Computed values

At the DD-RSH-CAM level, the P_Ga defect in luzonite-type Ga₀.₇₅Al₀.₂₅As (atomically ordered alloy) shows a d_min(P–As), q = -1 of 2.36 Å and a P displacement from the ideal lattice site, charge state -1 of 1.17 Å.